Computed values

Crystal & Symmetry & Theory & Result \\
\hline
Rb2NiSb2 & Cmcm & r2SCAN with spin-orbit coupling & spin splitting at the valence edge in r2SCAN 0.000 meV; Rashba coefficient of the valence edge in r2SCAN 0.00 eV Å; spin splitting at the conduction edge in r2SCAN 0.000 meV; Rashba coefficient of the conduction edge in r2SCAN 0.00 eV Å; valley splitting of the valence edge in r2SCAN 0.000 meV \\
LiLa2AsO6 & R-3 & r²SCAN & density 6.63 g/cm³; energy above competing phases 2 meV/atom; cohesive energy 5.78 eV/atom \\